First-principles data

Within r²SCAN, Lu2NiIrAl4 (Amm2, no. 38) (SL with (m, n) = (1, 1)) is found to have a mean distance from Ir to its 9 nearest neighbours of 2.667 Å.